Q: What does PBE0 give for a neutral vacancy on the Al sublattice (VAl) (site 1 of 5) in trigonal InAl5Sb6 in P3m1 (48 atoms per supercell) (remark: doubtful: the moment doesn't fit the electron count, so bands are partly filled on this k-mesh)?
A: The calculated largest E_g near the Fermi energy is 0.755 eV, the calculated HOMO-LUMO gap is 0.000 eV, the total spin magnetic moment of the cell is 1.5 μB and the maximum site-projected spin moment is 0.266 μB.